First-principles data

amorphous SiO2 with 4.1 OH/nm², band of the antisymmetric C-H stretch of CH2 bonded to C and N (the lower in wavenumber of 2 such; one mode per cell) at the reacting site before the step O-H* + (O)2Hf(NEtMe)2* → (O)3Hf(NEtMe)* + HNEtMe (earlier: Hf(NEtMe)4 binds at O-H and loses NEtMe as HNEtMe, then the grafted group loses NEtMe as HNEtMe to another O-H), simulation cell of 1.5 nm² / GGA-PBEsol (remark: such values missed their lab check in r2SCAN+rVV10; one small patch, and a learned potential made the glass) / harmonic wavenumber 2885 cm-1